When tetragonal NbCo4Ti5 intermetallic in P4/mmm, tetragonal (under 9 GPa) is calculated with LDA, the magnetic moment per atom is 0.0 Bohr magnetons per atom. We ran rMS-RPBEl on cubic YReNi4 intermetallic in F-43m, cubic (fixed YMnNi4 cell) and found that its magnetic moment per atom is 0.7 Bohr magnetons per atom. When rhombohedral barium vanadium chloride (BaVCl6) in R-3, rhombohedral is calculated with r2SCAN, the magnetic moment per atom is 0.1 Bohr magnetons per atom. When orthorhombic SrIrCo intermetallic in Imma, orthorhombic is calculated with r2SCAN, the magnetic moment per atom is 0.7 Bohr magnetons per atom. When hexagonal barium manganese oxide (BaMn4O7) in P63/m, hexagonal is calculated with HSE06 (remark: not the ground state), the magnetic moment per atom is 1.3 Bohr magnetons per atom. When CePt2Zn3 in P6/mmm (-1% biaxial strain in the (0001) plane) is calculated with PBEsol (remark: doubtful), the magnetic moment per atom is 0.1 Bohr magnetons per atom. When orthorhombic potassium chromium fluoride (KCr2F7) in Cmmm, orthorhombic is calculated with PBEsol (remark: not the ground state), the magnetic moment per atom is 0.6 Bohr magnetons per atom. We ran TM on tetragonal CuF2 (copper(II) fluoride) in I4/mmm, tetragonal (remark: not the ground state) and found that its magnetic moment per atom is 0.0 Bohr magnetons per atom. We ran PBEsol on orthorhombic samarium silver germanide (SmAgGe) in Cmc21, orthorhombic and found that its magnetic moment per atom is 0.0 Bohr magnetons per atom. We ran HSE06 on triclinic Zn2CuP2O8 in P-1, triclinic (-1.2% equibiaxial strain in (100)) and found that its magnetic moment per atom is 0.1 Bohr magnetons per atom. We ran r2SCAN on Ba2Fe2O5 in P4/mmm (spins 90° spiral) and found that its magnetic moment per atom is 0.0 Bohr magnetons per atom. We ran PBEsol on tetragonal VMn2Sn intermetallic in P4/mmm, tetragonal (remark: doubtful) and found that its magnetic moment per atom is 0.6 Bohr magnetons per atom. We ran r2SCAN on cubic CoPt7 intermetallic in Fm-3m, cubic (-1% equibiaxial strain in (001)) (remark: doubtful) and found that its magnetic moment per atom is 0.5 Bohr magnetons per atom. We ran LDA on hexagonal MoClI3 in P63mc, hexagonal (fixed HfClI3 cell) and found that its magnetic moment per atom is 0.4 Bohr magnetons per atom. When orthorhombic manganese tantalum boride (MnTa3B4) in Pmm2, orthorhombic is calculated with PBEsol, the magnetic moment per atom is 0.2 Bohr magnetons per atom. When orthorhombic RuNi3Cu4 intermetallic in Cmm2, orthorhombic is calculated with r2SCAN, the magnetic moment per atom is 0.4 Bohr magnetons per atom. When melilite-type MnSr2Ge2OS6 (FM state) is calculated with EV93, the magnetic moment per atom is 0.4 Bohr magnetons per atom. When orthorhombic iron germanide (Fe5Ge2) in Ibam, orthorhombic is calculated with EV93, the magnetic moment per atom is 1.4 Bohr magnetons per atom. When orthorhombic WCrPd6 intermetallic in Pmm2, orthorhombic is calculated with HSE06, the magnetic moment per atom is 0.0 Bohr magnetons per atom. When monoclinic perovskite bismuth manganite in C2/c, monoclinic (FM state) is calculated with AM05, the magnetic moment per atom is 0.8 Bohr magnetons per atom. In experiments on BiMnO3 (monoclinic perovskite, C2/c), the saturation moment per atom is 0.72 μB. When tetragonal Co3Ni2 intermetallic in P4/mmm, tetragonal is calculated with vdW-DF-cx, the magnetic moment per atom is 1.2 Bohr magnetons per atom. As measured, Co0.6Ni0.4 (alloy, Fm-3m) has a saturation moment per atom of 1.33 μB. We ran HSE06 on NiPO4 in I41md and found that its magnetic moment per atom is 0.2 Bohr magnetons per atom. When tetragonal Ru2CoPt4Cu intermetallic in P4/mmm, tetragonal (-1.5% equibiaxial strain in (001)) is calculated with LDA, the magnetic moment per atom is 0.4 Bohr magnetons per atom. We ran LDA on tetragonal WFe2Pt intermetallic in I-4m2, tetragonal and found that its magnetic moment per atom is 0.6 Bohr magnetons per atom.